Computed values

Q: What does HISS give for a Si dangling bond (backed by three Si, a model of the Pb1 centre) near the interface of SiO$_2$ on a Si(001) substrate (model #2) (1.1 Å into the Si from interface 2, total charge -1, reaction: Si-H → H in one of that atom's back bonds) (remark: one path at one site in one model; the bonds that change differ from those named; the same calculation in HSE06 missed its lab check)?
A: The energy of the final state relative to the neutral passivated site alone and an electron at the conduction edge of Si is 1.88 eV.